First-principles data

formula, space group, method, result
Pd2BiSb (palladium bismuth antimonide), No. 57, r2SCAN, average volume per atom 22 A^3/atom
FeIn(AsO4)2, I-4m2, r2SCAN+U, elastic tensor component C11 243 GPa; elastic tensor component C12 72.6 GPa; elastic tensor component C13 129 GPa; elastic tensor component C33 368 GPa; elastic tensor component C44 66.1 GPa; elastic tensor component C66 34.8 GPa
Sr3Pd2Au intermetallic, No. 65, r2SCAN, ρλ along the worst axis 24.2 ×10⁻¹⁶ Ω m²
C8H4BrNO3, Pna21, r2SCAN+rVV10, EFG Vzz (N) -6.84 ×10²¹ V/m²; nitrogen electric field gradient (EFG) asymmetry parameter 0.47; size of the N NMR quadrupolar coupling CQ 3.38 MHz; highest nuclear quadrupole resonance frequency of nitrogen 2.93 MHz; EFG Vzz (Br) 75.9 ×10²¹ V/m²; bromine electric field gradient (EFG) asymmetry parameter 0.12